Simulation summary

* ordered In0.2Al0.8As0.8Sb0.2 [No. 160], +0.5% biaxial strain in the (0001) plane: DFT-PBEsol hole mass (harmonic mean over directions) 0.212 m_e, energy relative to the unstrained cell 0.514 meV/atom, mean in-plane stress, positive in tension 0.667 GPa
* Pb3HgS4 [No. 1]: MS-PBEl (remark: doubtful) hole mass (harmonic mean over directions) 0.227 m_e
* SrCu3InS4 [No. 40]: TASK hole mass (harmonic mean over directions) 0.837 m_e
* YSc2InN4 [No. 47]: DFT (r2SCAN) (remark: doubtful) hole mass (harmonic mean over directions) 0.592 m_e
* LuScTa2O8 [No. 3], -0.75% biaxial strain in the (100) plane: LAK (remark: doubtful) hole mass (harmonic mean over directions) 2.353 m_e
* HfZr3O8 [P1], +0.75% biaxial strain in the (001) plane: r2SCAN+rVV10 hole mass (harmonic mean over directions) 1.842 m_e
* Cs2TlCl5 [No. 107], +1.5% uniaxial strain along [110], other dimensions held: WC hole mass (harmonic mean over directions) 2.581 m_e
* Ca6MoW3O18 [R3]: DFT (r2SCAN) (remark: doubtful) hole mass (harmonic mean over directions) 7.265 m_e